α-quartz GeO2, migration of the B interstitial, charge state +1
functional: DFT-HSE06
migration barrier (in all three dimensions): 2.89 eV

ZrHfO4 (Pc, no. 7), Y_Zr-Sr_Hf, ordered alloy
functional: DFT-HSE06
remark: the host may rearrange around Sr_Hf–Y_Zr(+1); the host may rearrange around Sr_Hf(+2)
binding energy (positive if they attract) (Sr_Hf(+2) + Y_Zr(-1) → Sr_Hf–Y_Zr(+1)): 0.31 eV